Cu4HfY (101) [P4/mmm, #123], film 9.3 angstroms in thickness by HSE06 => average DOS within approximately ±0.2 eV of the Fermi level 0.579 states/eV per atom
Ni5Pt2Mn3 [Pmmm, #47] by MACE-MPA-0 (machine-learned potential) (remark: doubtful: it relaxed to a cell whose proportions differ from the given one's by over 8%) => B0 159 GPa
AuInSb [F-43m], neutral Sb-on-Au antisite, 48-atom cell by OFR2 => average DOS within approximately ±0.4 eV of the Fermi level 0.489 states/eV per atom
GaIn3As4 [P3m1, #156], neutral In vacancy (site 2 of 3), 32-atom cell, chemical potentials of the pure elements by r2SCAN+SOC (remark: doubtful: it includes the strain energy of another functional's geometry) => formation energy E_f 3.7 eV